DFT results

hexagonal Ba₃HfTa₂Se₉ [P6₃/mmc] was studied in r²SCAN+U, where its volume equals 27.5 Å³/atom.
Within r2SCAN, tetragonal TiFe₆Co [I4/mmm] is found to have a calculated band gap of 0.00 eV.
Within r²SCAN's bands fitted to HSE06's (with spin-orbit coupling), BiInSe [Pnma] (temperature: 600, bands: hse06, carriers: electrons, doping: 19) is found to have a band gap of the bands used, in HSE06 with spin-orbit coupling of 0.48 eV.
hexagonal Zr₅Ge₃ [P6₃/mcm] was studied in r2SCAN, where its formation energy equals -0.88 eV/atom.
The (213̄1) facet of hexagonal InBi (indium bismuthide) [P6̄m2] was studied in PBEsol (remark: perhaps lowered by a distortion), where its surface energy equals 0.31 J/m2.
Within r²SCAN+U+rVV10, MgCo2O4 [Fd-3m] is found to have a density of 5.21 g/cm³ and an energy above competing phases of -21 meV/atom.
ZnGaAlO4 [Imma] was studied in DD-r²SCANH with spin-orbit coupling, where its calculated band gap equals 6.59 eV.
Within phonons at Γ and the response to a field (r²SCAN+rVV10), hexagonal KGeSb [P6₃mc] (temperature: 300, bands: hse06, carriers: electrons, doping: 19) is found to have a static permittivity, as AMSET was given it of 12.0 and a polar phonon's effective energy of 17 meV.
Within r²SCAN+U, monoclinic TaWO₅ [C2/c] is found to have a formation energy of -2.63 eV/atom.
KPdF5 [P212121] was studied in HSE06, where its calculated least direct gap equals 3.68 eV.
orthorhombic AgBi₃ [Imm2] was studied in r²SCAN+rVV10, where its formation energy equals 0.16 eV/atom.
Within HSE06, on the structure from r²SCAN, of the electrons alone, at long wavelengths, triclinic Li₂TiS₃ [P1̄] is found to have a refractive index in HSE06 of 2.788 and a birefringence in HSE06 of 0.536.
the cubic FeSeS (110) surface [P2₁3] (spin-unpolarized) was studied in r²SCAN+rVV10, where its surface energy equals 1.62 J/m2.
tetragonal Pd₄Cu₂S [P4/mmm] was studied in r2SCAN, where its net magnetic moment equals 0.00 μB/atom.
Within HSE06, LaOSe [P21/c] is found to have a calculated band gap of 1.48 eV.
the rhombohedral LuBiSe₂ (011̄2) surface [R3̄m] was studied in r²SCAN+rVV10, where its surface energy equals 0.30 J/m2.
Within r²SCAN+U, monoclinic Ag₂NiGeO₄ [P2/m] is found to have a net magnetic moment of 0.00 μB/atom.
Within r2SCAN, hexagonal ZrN (zirconium mononitride) [P6₃/mmc] (spin-orbit: if heavy) is found to have a phonon-limited resistivity at 300 K along the best direction in r2SCAN, with any correction for spin-orbit coupling of 18.28 μΩ cm, a ratio of the highest to the lowest resistivity by direction in r2SCAN, with any correction for spin-orbit coupling of 2.63, a phonon-limited resistivity at 77 K by Ziman's formula in r2SCAN, with any correction for spin-orbit coupling of 2.13 μΩ cm, a rise of the phonon-limited resistivity with temperature at 300 K in r2SCAN, with any correction for spin-orbit coupling of 0.458 % per K, a Drude lifetime of the electrons at 300 K in r2SCAN, with any correction for spin-orbit coupling of 29.0 fs and a plasma energy in r2SCAN, with any correction for spin-orbit coupling of 2.33 eV.
PbSn3Se4 [Pm] (temperature: 900, bands: hse06, carriers: electrons, doping: 19) was studied in phonons at Γ and the response to a field (r²SCAN+rVV10), where its static permittivity, as AMSET was given it equals 34.0 and its polar phonon's effective energy equals 20 meV.
Within r²SCAN+rVV10, orthorhombic TaOsAs [Pnma] is found to have a volume of 15.3 Å³/atom.
Within r²SCAN+rVV10 with the gap of HSE06, with independent particles, Zn5In18AlO5N19 [Pm] is found to have a film's extinction coefficient k at 193 nm of 1.13 and a film's refractive index n at 193 nm of 2.22.
orthorhombic MgTiSb₂O₈ [Cmm2] was studied in r2SCAN, where its formation energy equals -2.27 eV/atom.
KNa2Au2 [P42/mnm] was studied in r2SCAN, where its formation energy equals -0.28 eV/atom.
Within r2SCAN, orthorhombic BaMgAg₄ [Cmmm] is found to have a density of 7.05 g/cm³, an energy above competing phases of 33 meV/atom, a cohesive energy of 2.73 eV/atom and a states at Fermi level of 0.45 per eV per atom.